First-principles data

3C-SiC in No. 216, point defect Liᵢ, charge +1 by PBEsol → distance from Li to C (the 4 nearest C) 1.89 Å, stretching force constant between Li and C (the 4 nearest C) 4.9 eV/Å², distance from Li to Si (the 6 nearest Si) 2.26 Å, stretching force constant between Li and Si (the 6 nearest Si) 4.8 eV/Å²